{"formula": "orthorhombic Li2CdGeSe2Te2", "sg": "Fmm2, #42", "xc": "DFT-LDA", "volume per atom [Å³ per atom]": 26}
{"formula": "orthorhombic Rb2P3N3", "sg": "Fmmm, #69", "xc": "PBEsol+D3(BJ)", "remark": "doubtful: it includes the strain energy of another functional's geometry", "RbN3–RbP3 mixing energy (I4/mcm endmembers as reference) [meV atom⁻¹]": 157.6}